Calculated properties

| Compound | Symmetry | Case | Method | Remark | Result |
|---|---|---|---|---|---|
| zinc blende AlN with Si on 6.25% of the cation sites and compensating vacancies on 2.08% of the cation sites | - | stress-free, one quasi-random Al44Si3N48 cell | r2SCAN+rVV10 | - | volume per cation site 20.63 Å³ |
| ZnTe | F-43m | 30° Shockley partial, Burgers vector 1/6⟨112⟩, line along ⟨110⟩, glide plane (111), lowest core structure found, dipole array with cores 21 Å apart | dielectric-dependent r2SCAN hybrid on r2SCAN geometries | the same calculation in HSE06 missed its lab check | highest filled level above the bulk valence band (over both cores, with a bulk gap of 2.5 eV) 0.49 eV; lowest empty level above the bulk valence band (over both cores, with a bulk gap of 2.5 eV) 2.26 eV |
| cleavage of the AsOBr2–Br bond in gas-phase AsOBr3 | - | - | r2SCAN-D4//ωB97X-D3(BJ) | not checked against measurements | bond dissociation energy at 0 K 2.15 eV |
| amorphous SiO2 with 4.1 OH/nm² | - | reaction CF3C2H4SH → C3H4F3S* + H* (by S-H scission, opening one of the surface's Si-O bonds), 1.45 nm² cell, gas at 10 Pa | transition-state theory on r2SCAN+rVV10 | this method missed its lab check on sticking probabilities; a lower path may exist; one patch of a glass that a learned potential made; the slab has a lower form; with estimated vibrations | log10 of the prefactor of the reaction from the adsorbed state in s⁻¹ (250 °C) 12.0; log10 of the rate constant of the reaction from the adsorbed state in s⁻¹ (250 °C) -2.5 |
| bare Mo(110) | - | O atom (in CO; bonded to C, and to Mo of the surface) of reacted COS (split into CO (on Mo) and S (on Mo)), coverage 0.89 per nm² | PBEsol ΔSCF on r2SCAN+rVV10 geometries | not checked against measurements; other products may be lower | core-level O 1s binding-energy shift (relative to O bonded to C in gaseous COS, after adding the adsorbate-free surface's work function) -4.58 eV |
| a free-standing (100) film of 8 cation layers cut from tetragonal (P42/nmc) HfO2 | - | indexed on a 3.6 × 3.6 × 5.2 Å cell, with 3 HF taken up on each face per 37 Å² cell | LDA on r2SCAN+rVV10 geometries | not checked against measurements | energy of the crystal that it was cut from relative to the bulk monoclinic (P21/c) phase 114.6 meV per cation |
| Ir(111) with adsorbed cyclo-C(CHCH)CHCHCHCH | - | - | rev-vdW-DF2 | - | shortest bond from adsorbate C to surface Ir 2.02 Å; longest C-C bond length within the adsorbate 1.49 Å |
| the reactant complex of the gas-phase silylation Ni(CH2CHCH2)2 + Si2H6 → Ni(CH2CHCH2)(SiH3) + SiH3CH2CHCH2 | - | singlet | ωB97M-V//ωB97X-D3(BJ) | not checked against measurements | enthalpy at 298 K relative to the separated reactants -12.2 kJ/mol |
| otherwise H-terminated Si(110) | - | band of the torsion of SiH bonded to Si (mixed with the bend of H bonded to two Si; one mode per cell) at the reacting site after the step SiH2Cl* → SiH* + HCl(g) (at two bonded surface atoms (Si-SiH2Cl and Si-H)), 1.3 nm² cell | DFT-PBEsol | not checked against measurements; the product may have lower forms | infrared intensity (per cell, field normal to the surface) 0.5 km/mol |
| oxygen vacancy near the a-ZrO2/a-Al2O3 interface | - | 3.1 Å into the amorphous Al2O3 from interface 2, at a site bonded to 3 Al | hybrid DFT (HSE06) | one site in one model; a metastable level; this method missed its lab check; includes rebonding | vertical level above valence band of amorphous ZrO2 (charge +1 to 0) 5.24 eV; relaxation energy after the vertical transition (charge +1 to 0) 1.57 eV; vertical level above valence band of amorphous ZrO2 (charge 0 to +1) 1.99 eV; relaxation energy after the vertical transition (charge 0 to +1) 1.69 eV; mass-weighted displacement ΔQ between the charge states (+1/0) 8.6 amu^½ Å |
| an extra Mo atom in phosphosilicate glass with one P to eight Si | - | charge +3, mean over cells' lowest sites | DFT (r2SCAN) | the glass is a bond-switching model | Bader charge of Mo 2.00 e; net spin moment 3 μB |
| Si3W5 | I4/mcm | V_Si defect | DFT-PBEsol | the same calculation in r2SCAN missed its lab check on diffusion in compounds | effective formation energy (stoichiometric crystal at 300 °C) 0.88 eV |
| gaseous BH(NMe3)⁺ | - | doublet, cation of: hydrido(trimethylamine)boron | ωB97X-D3(BJ) | - | zero-point energy 3.656 eV |
| indium gallium oxide (amorphous, 3 In per 1 Ga) | - | In atom (bonded to 5 O at 2.09 to 2.24 Å), defect-free, quenched sample 2 | LAK on r2SCAN geometries | such values missed their lab check, which had only other elements; a learned potential made the glass | quadrupole coupling C_Q of ¹¹⁵In 254 MHz |
| amorphous Al2O3 surface with 7.2 OH groups per nm² after chemisorption of Mo(C6H6)2 as Mo(C6H6)* with elimination of C6H6 | - | reaction Mo(C6H6)* + H2 → MoH(C6H6)* + H* (with that H on an atom that held the fragment), 1.11 nm² cell | r2SCAN+rVV10 | not checked against measurements; one patch of a glass that a learned potential made; the precursor's own reaction is doubtful; the slab has a lower form | reaction energy (from the separated reactants to the adsorbed products, with the surface annealed) 0.77 eV |
| Cl-terminated Si(001)-(2×1) under +1.5% in-plane strain | - | reaction Ge (second layer) + Si (top layer) → Ge (top layer) + Si (second layer) (direct exchange between the top two layers; the two bonded atoms swap places directly, with no adatom or vacancy to help), 2.44 nm² cell | RPBE//r2SCAN+rVV10 | not checked against measurements | reaction energy 0.29 eV |
| W(NtBu)2(NMe2)2 adsorbed on bare anatase TiO2(101) | - | coverage 0.52 per nm², intact | r2SCAN+rVV10 | not checked against measurements | adsorption energy (negative if bound) -2.10 eV |
| β-Ga2O3 | C2/m | Ni_Ga defect, in its lowest form at each charge | hybrid DFT (HSE06) | the supercell may bias an open shell's anisotropy; not checked against measurements | transition level above the valence band top at a hydrostatic volume change of -1.5% (+1/0) 1.080 eV; transition level above the valence band top at a hydrostatic volume change of +1.5% (+1/0) 0.986 eV; transition level above the valence band top at -2% biaxial strain in the (001) plane (+1/0) 1.134 eV; transition level above the valence band top at +2% biaxial strain in the (001) plane (+1/0) 0.841 eV; transition level above the valence band top at -1% strain under uniaxial stress along [100] (+1/0) 1.029 eV; transition level above the valence band top at +1% strain under uniaxial stress along [100] (+1/0) 1.028 eV |
| CHCCHCCF2 adsorbed on Al-terminated θ-CuAl2(001) | - | - | r2SCAN+rVV10//rev-vdW-DF2 | the same calculation in rev-vdW-DF2 missed its lab check | adsorption energy (negative if bound) -4.14 eV; formation energy (against CH4(g), HF(g) and H2(g)) 8.16 eV |
| substitutional F at the O site in a-InGaZnO with In:Ga:Zn = 1:3:6 | - | at an O site originally bonded to Ga at 1.93 Å, Zn at 1.96 Å, Zn at 1.99 Å, Zn at 2.05 Å, Fermi level at the conduction band minimum, against ½F2 and ½O2 | DD-PBE0 | a learned potential made the glass; not checked against measurements; one site in one model | formation energy (charge +1) -0.05 eV; formation energy (charge -1) 0.86 eV |
| AlAs | - | N_i defect | DD-RSH-CAM | - | distance from the N atom to its nearest neighbour, As (charge +1) 1.77 Å; distance from the N atom to its nearest neighbour, As (charge 0) 1.80 Å; distance from the N atom to its nearest neighbour, Al (charge -1) 1.76 Å; distance from the N atom to its nearest neighbour, Al (charge -3) 1.89 Å |
| fragmentation of adsorbed Ta(CH2)(CH3)2Cl2 into Ta(CH3)2Cl2 and CH2 adspecies on Si-terminated TaSi2(10-12) | - | - | harmonic transition-state theory on optB88-vdW//rev-vdW-DF2 | the same calculation in rev-vdW-DF2 missed its lab check on barriers; the surface itself rearranges; the barrier may be far too high, as the path may not begin at the reactant's lowest pose | log10 of the backward rate constant in s⁻¹ (300 °C, per site at unit coverages) 2.7 |
| IrSi | Pnma | Si_i defect | DFT (r2SCAN) | not checked against measurements; the perfect crystal would probably distort at 0 K; the crystal distorts easily, so it may depend on the cell | migration volume (along c) 0.9 Å³; Vineyard attempt frequency (along c) 2.1 THz; magnitude of the saddle's imaginary frequency (along c) 3.9 THz |
| gas-phase reaction Li(NEtMe) → Li(NHMe) + C2H4 | - | - | ωB97M-V//PBE0-D3(BJ) | not checked against measurements | reaction enthalpy at 298 K 86.5 kJ/mol; Gibbs energy of reaction at 298 K and 1 bar 38 kJ/mol; Gibbs energy of reaction at 500 K and 1 bar 5 kJ/mol; Gibbs energy of reaction at 700 K and 1 bar -27 kJ/mol |